1. Ga$_{3}$InN$_{3}$As (Cm): PET-OMat-S (machine-learned potential) enthalpy of formation -0.08 eV/atom